DFT results

Formula, System, Functional, Remark, ΔETS relative to the clean surface (gas-phase reference for both) [eV]
reaction RuO(cymene)* → Ru(cymene)* + O* on Ru(10-15) precovered with 8.9 O per nm², "1.69 nm² cell, cymene: p-cymene", r2SCAN+rVV10//rev-vdW-DF2, the same calculation in rev-vdW-DF2 missed its lab check on clean surfaces' barriers; the layer has a lower arrangement that the search missed; the search may have missed a lower arrangement of the layer; the clean surface was searched harder than the layer; it binds differently on the clean surface; the clean surface's cell may differ in width, 1.37
elementary step H2O* → OH* + H* on the Rh(111) surface precovered by 2.5 Me-amd nm⁻², "1.57 nm² cell, Me-amd: N,N'-dimethylacetamidinate", optB88-vdW//rev-vdW-DF2, the same calculation in rev-vdW-DF2 missed its lab check on clean surfaces' barriers; it binds differently on the clean surface; the clean surface's cell may differ in width, -0.14
surface reaction CH3OH_ads → CH3O_ads + H_ads on Mo(110) with 8.9 × 10¹⁴ cm⁻² of preadsorbed Cl, slab area 1.12 × 10⁻¹⁴ cm² per cell, rev-vdW-DF2, this method missed its lab check on clean surfaces' barriers; it binds differently on the clean surface, 1.14
CH3CH(CH3)OH* decomposition to CH3CH(CH3)O* and H* on the (111) face of iridium carrying 3.1 acetylacetonate groups per square nanometer, "1.61 nm² cell, acac: acetylacetonate", rev-vdW-DF2, this method missed its lab check on clean surfaces' barriers; the layer has a lower arrangement that the search missed; the search may have missed a lower arrangement of the layer; it binds differently on the clean surface; the clean surface's cell may differ in width, 0.57